Simulation summary

| Formula | Space group | System | Method | Result |
|---|---|---|---|---|
| intermetallic Ba₃Mg₂Zn | P4/mmm | - | DFT (r2SCAN) | lattice constant a 4.193 Å; lattice constant c 13.30 Å |
| WGe2 | I4/mmm | Cu substituting for Ge, 1 in 18 | DFT (PBEsol) | density of states within about 0.4 eV of the Fermi level 0.324 states/eV per atom |
| intermetallic TaRu₃Co₂Al₄ | Amm2 | (010)-oriented surface, 8.4 Å thick film | DFT (PBEsol) | work function 4.8 eV |
| Rb2PdO2 | Immm | (010) surface, 12.3 Å film | DFT (LDA) | ionization potential 2.5 eV |